DFT results

bare Ni(111) surface, surface Ni atom (bonded to 9 Ni, and to N of the adsorbate; 0.1 Å above the adsorbate-free surface's top heavy atom; one of 2 alike) beside the adsorbed product of the step N2H4 → NHNH2* + H* (N2H4 dissociates at a bond to H), coverage 1.20 per nm²
functional: PBEsol ΔSCF on r2SCAN+rVV10 geometries
remark: the product may have lower forms; about the mean of a spin-split line
Ni 2p3/2 binding energy shift relative to the substrate peak: -0.03 eV

bare (010) surface of NiSi (space group Pnma, b < a and b < c), surface Ni atom (bonded to 6 Si, and to Hf of the adsorbate; 1.3 Å below the adsorbate-free surface's top heavy atom; one of 2 alike) beside reacted HfI4 (split into HfI2 (on Ni and Si), I (on Ni) and I (on Si)), coverage 0.89 per nm²
functional: PBEsol ΔSCF on r2SCAN+rVV10 geometries
remark: its lab check passed, but had no case like this; the thin slab distorts; the surface is metastable, as it has a lower form; other products may be lower
Ni 2p3/2 binding energy shift relative to the substrate peak: -0.52 eV